| formula | symmetry | theory | result |
|---|---|---|---|
| Ru4NbTi3 | P4/mmm | PET-MAD-S 1.6 (machine-learned potential) | shear modulus (VRH average) 90.18 GPa; Young's modulus E in the Hill approximation 228.8 GPa; C11 328.5 GPa; C12 59.40 GPa; C13 94.16 GPa; C33 334.3 GPa |
| CaSr4Ba7 | P-3m1 | PET-MAD-S 1.6 (machine-learned potential) | shear modulus (VRH average) 3.72 GPa; Young's modulus E in the Hill approximation 9.69 GPa; C11 19.26 GPa; C12 4.54 GPa; C13 0.77 GPa; C33 22.50 GPa |
| AlKTe2 | C2/c | PBEsol | shear modulus (VRH average) 6.68 GPa; Young's modulus E in the Hill approximation 17.33 GPa; Hill-averaged Poisson ratio 0.296; longitudinal acoustic velocity (polycrystalline average) 2.480 km s⁻¹; polycrystalline shear wave velocity 1.334 km s⁻¹; Debye temperature from elastic wave velocities 134.9 K |
| Ga2InMgAu4Y8 | P2/m | PET-MAD-S 1.6 (machine-learned potential) | shear modulus (VRH average) 21.88 GPa; Young's modulus E in the Hill approximation 59.46 GPa; highest Γ-point phonon frequency of the simulation cell 245.9 1/cm; Hill-averaged Poisson ratio 0.359; longitudinal acoustic velocity (polycrystalline average) 3.582 km s⁻¹; polycrystalline shear wave velocity 1.681 km s⁻¹ |
| rutile iridium oxide | - | MACE-MPA-0 (machine-learned potential) | shear modulus (VRH average) 81.32 GPa; Young's modulus E in the Hill approximation 220.6 GPa; C11 288.2 GPa; C12 250.6 GPa; C13 193.0 GPa; C33 480.1 GPa |
| V2AgLi3K2O8 | P-4 | MACE-MPA-0+D3(BJ) (machine-learned potential) | shear modulus (VRH average) 26.27 GPa; Young's modulus E in the Hill approximation 68.40 GPa; highest Γ-point phonon frequency of the simulation cell 842.2 1/cm; ΔE_mix vs. I-42m KAg2VO4 and I-42m KLi2VO4 0.048 meV/atom; Hill-averaged Poisson ratio 0.302; longitudinal acoustic velocity (polycrystalline average) 5.198 km s⁻¹ |
| Nb2AsP | C2 | PET-MAD-S 1.6+D3(BJ) (machine-learned potential) | shear modulus (VRH average) 98.42 GPa; Young's modulus E in the Hill approximation 246.9 GPa; Hill-averaged Poisson ratio 0.255 |
| AlIn2NiIr2Ti3 | Amm2 | PET-OMat-S (machine-learned potential) | shear modulus (VRH average) 65.73 GPa; Young's modulus E in the Hill approximation 170.9 GPa; Hill-averaged Poisson ratio 0.300; longitudinal acoustic velocity (polycrystalline average) 4.901 km s⁻¹; polycrystalline shear wave velocity 2.620 km s⁻¹; Debye temperature from elastic wave velocities 344.0 K |